Within PBEsol, tetragonal Ba4Ti3O10 (No. 139) is found to have an electron effective mass of 0.63 electron masses.